Computed values

With RPBE at r2SCAN's lattice, we obtain for the B_C defect in 4H-silicon carbide (4H host, defect with charge +1 and trigonal C3v symmetry) (remark: may depend on the cell's size and k-points) an average distance between the defect B atom and 4 neighboring Si atoms of 1.958 Å.